First-principles data

Q: What does TASK give for an O vacancy near the interface of SiO2 on both polar faces of 4H-SiC (2.6 Å into the amorphous SiO2 from interface 1, the Si face, (0001), of 4H-SiC against SiO2, at a site bonded to 2 Si) (remark: one site in one model; the carrier is trapped on other atoms nearby; not converged with the cell's size; the same calculation in HSE06 missed its lab check)?
A: The effective correlation energy U (charge +1) is -0.96 eV.

Q: What does LDA give for wurtzite Al0.75Sc0.25N doped with Si (6.25% of cation sites), charge-compensated by cation vacancies (2.08% of cation sites) ((0001) film at 0% biaxial strain, one quasi-random Al32Sc12Si3N48 cell) (remark: not checked against measurements)?
A: The longitudinal sound speed along c at open circuit is 8.98 km/s.

Q: What does r2SCAN-D4//ωB97X-D3(BJ) give for the gas-phase DEA reaction C2H5F + e⁻ → CH2FCH2 + H⁻ (parent molecule: fluoroethane) (remark: not checked against measurements)?
A: The thermochemical threshold energy at 0 K is 3.45 eV.

Q: What does r2SCAN+rVV10//rev-vdW-DF2 give for HfI3 adsorbed on Si-terminated HfSi(210) (axes b < c < a) (remark: the same calculation in rev-vdW-DF2 missed its lab check)?
A: The adsorption energy (negative if bound) is -4.55 eV and the formation energy (against Hf(s), HI(g) and H2(g)) is -6.94 eV.

Task: estimate the HSE06 ΔSCF on r2SCAN+rVV10 geometries result for an N atom (in C6H18HfN3; bonded to 2 C and Hf; accepting an H bond from O; one of 3 alike) of the adsorbed product of the step O-H* + Hf(NMe2)4 → O-Hf(NMe2)3* + HNMe2 on OH-terminated MgO(111) with a bridging OH density of 13.1 nm⁻² (coverage 1.09 per nm²) (remark: not checked against measurements; the product may have lower forms).
Answer: core-level N 1s binding-energy shift (relative to N bonded to 2 C and Hf in gaseous Hf(NMe2)4) -2.70 eV

Task: estimate the PBE0-D3(BJ)//ωB97X-D3(BJ) result for the homogeneous gas-phase protolytic reaction between CrO2Cl2 and HCOOH producing CrO2(HCOO)Cl and HCl (remark: the same calculation in ωB97M-V missed its lab check on transition metals' reaction enthalpies).
Answer: reaction enthalpy at 298 K 40.6 kJ/mol

Task: estimate the PBEsol (partly with r2SCAN force constants) + T-matrix and Boltzmann transport result for Fe at the Ga position (Fe_Ga) in rhombohedral indium gallium zinc oxide in R3m (ordered model, charge +1, 4 unpaired electrons, no free-carrier scattering, 1e20 defects/cm³, 300 K, relaxation-time approximation) (remark: the same calculation in r2SCAN missed its lab check on dopants that give free carriers; the defect's scattering is probably a little low; leaves out scattering by the defect's spin or reorientation; the change in the bonds probably reaches beyond the atoms calculated; the real, disordered material conducts heat much less well).
Answer: phonon frequency (below which 50% of the heat is carried) 1.6 THz and phonon mean free path (below which 50% of the heat is carried) 190 nm

Task: estimate the LDA result for polar orthorhombic HfO2 (space group Pca2_1) with 12.5% of the cations replaced by La and 6.25% by Mo (stress-free, one quasi-random Hf26La4Mo2O64 cell, uniform polarization reversal with the polar and spacer layers swapping roles) (remark: not checked against measurements).
Answer: switching barrier 26.0 meV per formula unit, energy of the reversed state relative to the start, with the dopants left in place 15.9 meV per formula unit and spontaneous polarization (half the charge switched along c) 46.8 μC/cm²

Task: estimate the r2SCAN ΔSCF on HSE06 geometries result for an In atom (bonded to 6 O at 2.09 to 2.31 Å; 2.2 Å into the amorphous InGaZnO4 from the interface) in a stack of amorphous SiO2 on amorphous InGaZnO4 (remark: atoms' shifts narrowly missed their lab check; one small model of the interface).
Answer: core-level In 3d binding-energy shift (relative to the mean line inside the amorphous InGaZnO4) 0.43 eV

Task: estimate the RPBE ΔSCF on r2SCAN+rVV10 geometries result for a surface O atom (bonded to 3 Mo, and to Ti of the adsorbate; 0.1 Å above the adsorbate-free surface's top heavy atom; one of 2 alike) beside intact adsorbed TiCl4 on p(2×1)-O/Mo(110) (0.5 ML, threefold hollow) (coverage 0.89 per nm²) (remark: its lab check passed, but had no case like this; partly dissociated, with a bond stretched by over 18%; at best metastable, as a reacted form is lower).
Answer: core-level O 1s binding energy (from the Fermi level, calibrated to one measured line) 530.65 eV

Q: What does r2SCAN give for Rh on Ti's site in amorphous Ru50Ti50 (mean over sites) (remark: not checked against measurements; a learned potential made the glass; only 1 site gave a value; sites were chosen for an easy hop of the host's atom)?
A: The binding energy to a neighbouring Ti vacancy (positive if they attract) is 0.09 eV and the barrier to hop into a neighbouring Ti vacancy is 1.12 eV.

Q: What does r2SCAN give for a Ga atom (bonded to 4 O; 3.69 Å from the defect) at an O vacancy (charge +2; the missing O was bonded to 3 Ga; nearest metals Ga at 2.3 Å, Ga at 2.3 Å, Ga at 2.6 Å, Ga at 2.8 Å and Ga at 3.5 Å) in amorphous oxide of Ga and Zn in the atomic ratio 5:1 (remark: not checked against measurements; a learned potential made the glass; without the cell's charged background, about 0.2 eV higher per unit of positive charge; with the core hole its sign may differ)?
A: The initial-state Ga 1s binding-energy shift (relative to its element's mean in the defect-free film) is -0.07 eV and the initial-state Ga 1s binding-energy shift (relative to the same atom without the defect) is -0.21 eV.

Task: estimate the LAK result for tetragonal ZrNi2Al5 in I4/mmm (r2SCAN structure).
Answer: ballistic conductance per area (across the (001) plane) 0.289 ×10¹⁵ S/m², ballistic conductance per area (across the (100) plane) 0.513 ×10¹⁵ S/m², ballistic conductance per area (across the (110) plane) 0.516 ×10¹⁵ S/m², ballistic conductance per area (across the (101) plane) 0.499 ×10¹⁵ S/m² and ballistic conductance per area (across the (111) plane) 0.509 ×10¹⁵ S/m²

Task: estimate the PBEsol ΔSCF on HSE06 geometries result for a Si atom (bonded to 3 N at 1.70 to 1.74 Å and 1 O at 1.72 Å; 0.3 Å into the amorphous HfO2 from the SiO2/HfO2 interface nearest the channel's lower face) in a stack of film of HfO2 on nitrided-SiO2/Si(001) (remark: atoms' shifts narrowly missed their lab check; one small model of the interface; a final state kept from drawing electrons into an empty level; the frozen core made Si's shifts 12% too large in test molecules; includes this model's interface dipole).
Answer: core-level Si 2p binding-energy shift (relative to the mean line inside the Si) 1.81 eV, initial-state part of the Si 2p shift (relative to the mean line inside the Si) 0.33 eV and final-state (screening) part of the Si 2p shift (relative to the mean line inside the Si) 1.48 eV

Q: What does r2SCAN+rVV10 on rescaled rev-vdW-DF2 geometries give for atomic O on the ferromagnetic Ni(111) surface (2.1 O atoms/nm², most stable site) (remark: the same calculation in rev-vdW-DF2 missed its lab check on pure metals)?
A: The adsorption energy (O taken from gaseous H2O minus H2, negative if exothermic) is -0.12 eV.

Task: estimate the HSE06 result for Cl on O's site next to Li on Ga's site in beta-Ga2O3 in C2/m (in its lowest form at each charge) (remark: not checked against measurements).
Answer: relaxation volume (charge +1, Fermi level at the valence band top) 10.9 Å³ and relaxation volume (charge +1, Fermi level at the conduction band bottom) 18.3 Å³

Q: What does optB88-vdW//rev-vdW-DF2 give for the reaction Al(Me-amd)* → Al* + Me-amd* on Ru(10-15) (Me-amd: N,N'-dimethylacetamidinate) (remark: the same calculation in rev-vdW-DF2 missed its lab check)?
A: The activation barrier from the adsorbed reactant is 0.30 eV.

Task: estimate the PBEsol at r2SCAN's lattice result for the Li–B complex (Li_i–B_Si) in alpha-quartz silica (charge 0, C1 but nearly C2 symmetry, local vibrational mode: the highest of 4, mostly of atoms other than the defect's B, in a phonon gap) (remark: its lab check passed, but had no case like this).
Answer: harmonic wavenumber 1014 cm-1

Q: What does RPBE//rev-vdW-DF2 give for the reaction 2 Ni(CH2CHCH2)Cp(g) + SiCl4(g) + 4 H2(g) → Ni2Si(s) + 2 CpH(g) + 2 CH3CHCH2(g) + 4 HCl(g) (remark: this method missed its lab check, putting depositions too far uphill)?
A: The electronic reaction energy is -0.99 eV, the reaction free energy with each gas at 1 bar (200 °C) is -1.88 eV, the reaction free energy with each gas at 1 bar (300 °C) is -2.13 eV and the reaction free energy with each gas at 1 bar (400 °C) is -2.37 eV.

Task: estimate the harmonic transition-state theory on optB88-vdW//rev-vdW-DF2 result for the reaction CF3C(O)2CHC(CF3)O* → hfac* + O* on Ir(211) (hfac: hexafluoroacetylacetonate) (remark: the same calculation in rev-vdW-DF2 missed its lab check on barriers).
Answer: log10 of the forward rate constant in s⁻¹ (200 °C) 3.9, log10 of the forward rate constant in s⁻¹ (300 °C) 5.6, log10 of the forward rate constant in s⁻¹ (400 °C) 6.7 and log10 of the backward rate constant in s⁻¹ (300 °C, per site at unit coverages) -4.6

Q: What does PBE0-D3(BJ)/SMD//B3LYP-D4 give for the forward reaction of the aqueous equilibrium CH3C(O)OOH + [SiH2(BH3)(SiH2OH)]⁻ ⇌ CH3COOH + [SiH2(BH3)(OSiH2OH)]⁻ (undissociated molecules at 1 mol/L in pure water, no explicit solvent) (remark: checked against only a few measurements)?
A: The Gibbs energy of reaction at 25 °C is -507.8 kJ/mol.

Task: estimate the transition-state theory on HSE06-D3(BJ)//r2SCAN+rVV10 result for the etch step (*Si)2SiCl2 + HCl(g) → (*Si)SiCl3 + *SiH (HCl breaking the Si-Si back bond; once the site has reacted with 1 HCl) on Si(111), with one Cl on each top Si atom (1.15 nm² cell) (remark: r2SCAN+rVV10 missed its lab check on barriers; includes the strain of a crowded layer).
Answer: log10 of the rate of crossing the barrier in s⁻¹ (from the gas at 1 Torr, per free site, 25 °C) -41.9, log10 of the rate of crossing the barrier in s⁻¹ (from the gas at 1 Torr, per free site, 250 °C) -22.6, log10 of the rate of crossing the barrier in s⁻¹ (from the gas at 1 Torr, per free site, 600 °C) -12.2, log10 of the rate constant of crossing the barrier in s⁻¹ (from the adsorbed state, 25 °C) -35.8 and log10 of the rate constant of crossing the barrier in s⁻¹ (from the adsorbed state, 250 °C) -15.6

Q: What does ωB97M-V//r2SCAN+rVV10 give for Ta(NtBu)(NEt2)3 adsorbed on bare Cu2O(111) (coverage 0.81 per nm², intact) (remark: not checked against measurements; the surface is metastable, as it has a lower form)?
A: The adsorption energy (negative if bound) is -3.02 eV.

Q: What does scalar-relativistic MP2 give for the Si + Kr system (two neutral atoms in free space) (lowest electronic state found, relative to the separate atoms) (remark: not checked against measurements)?
A: The interaction energy (0.5 Å apart) is 1050.3 eV, the interaction energy (0.6 Å apart) is 594.7 eV, the interaction energy (0.7 Å apart) is 355.3 eV, the interaction energy (0.8 Å apart) is 228.4 eV, the interaction energy (0.9 Å apart) is 154.5 eV and the interaction energy (1 Å apart) is 107.1 eV.